Computed values

- Si dangling bond (backed by three Si) with added F near the interface of SiO2 on Si(001) (model 3), 0.9 Å into the Si from interface 2: DFT-r2SCAN (remark: one site in one model; the site was built around H, so may be tight; a lower structure may be missing; not checked against measurements) energy released on trapping interstitial fluorine from 8.1 Å inside the silicon (positive if bound, Fermi energy at the silicon valence band top) 2.37 eV, F binding energy referenced to an interstitial site 8.1 Å inside the Si (Fermi level at the center of the Si bandgap, positive if favorable) 2.75 eV, binding energy relative to interstitial F at a depth of 8.1 Å in the Si (positive if bound) with the Fermi level at the Si conduction band minimum 2.84 eV